DFT (r2SCAN) gives Ho₂O₂Te [I4/mmm] a formation energy per atom of -3.29 eV/atom.
DFT (r2SCAN) gives Cr₄GeSe₈ [F4̄3m] a formation energy per atom of -0.70 eV/atom.
r2SCAN+U predicts that Mn2In2O7 [Fd-3m] has a formation energy per atom of -1.91 eV/atom.
DFT (r2SCAN) predicts that Ru7Rh [P-6m2] has a formation energy per atom of 0.00 eV/atom.
DFT (r2SCAN) predicts that MgBeSi₂N₄ [I4̄] has a formation energy per atom of -1.29 eV/atom.
DFT (r2SCAN) gives Ba₂MgTe₃ [Pnma] a formation energy per atom of -1.76 eV/atom.
DFT (r2SCAN) gives Sc2TeS [R3m] a formation energy per atom of -1.72 eV/atom.
DFT (r2SCAN) predicts that Ca₇Hf(BO₃)₆ [R3̄] has a formation energy per atom of -3.15 eV/atom.